## O at the (10-11)[1-210] symmetric tilt grain boundary in hcp Ti, one solute atom per 0.78 nm²
DFT-PBEsol results
remark: the same calculation in r2SCAN missed its lab check
E_seg,min (from a bulk Ti interstitial site, negative if bound): -0.03 eV